First-principles data

r²SCAN gives a neutral yttrium-site vacancy (next to 2 As, 1 Sb and 3 Se) in AsSbSe2Y4 in No. 10 (periodic cell with 32 atoms) an average outward displacement of the defect's nearest neighbors of 0.030 angstrom and a largest displacement of a host atom of 0.172 angstrom. GGA-PBEsol predicts that a neutral Si vacancy (next to 3 Co and 6 V) in VCoSi in P-62m (27-atom cell) has an average outward displacement of the defect's nearest neighbors of -0.162 angstrom and a largest displacement of a host atom of 0.253 angstrom. r²SCAN predicts that a neutral Au vacancy (10-fold site) in Au6Cu in P4/mmm (28-atom cell) has an average outward displacement of the defect's nearest neighbors of -0.144 angstrom and a largest displacement of a host atom of 0.629 angstrom. r²SCAN gives a neutral aluminum antisite on the arsenic site (site 3 of 4) in AlAs4In6P3 in No. 8 (periodic cell with 42 atoms) an average outward displacement of the defect's nearest neighbors of 0.098 angstrom and a largest displacement of a host atom of 0.120 angstrom. HSE gives a neutral selenium-site vacancy (site 3 of 5) in Be2Se5Zn3 in No. 160 (periodic cell with 40 atoms) an average outward displacement of the defect's nearest neighbors of -0.253 angstrom and a largest displacement of a host atom of 0.448 angstrom. r²SCAN gives a neutral rhodium-site vacancy (site 4 of 5) in FeRh14V in No. 123 (periodic cell with 32 atoms) an average outward displacement of the defect's nearest neighbors of -0.044 angstrom and a largest displacement of a host atom of 0.045 angstrom. r2SCAN+D3(BJ) gives a neutral I-on-Te antisite (site 3 of 7) in As5Te7I in P1 (26-atom cell) an average outward displacement of the defect's nearest neighbors of 0.217 angstrom and a largest displacement of a host atom of 0.728 angstrom. r²SCAN predicts that a neutral zirconium antisite on the aluminum site in AlRuZr in No. 157 (periodic cell with 27 atoms) has an average outward displacement of the defect's nearest neighbors of 0.023 angstrom and a largest displacement of a host atom of 0.151 angstrom.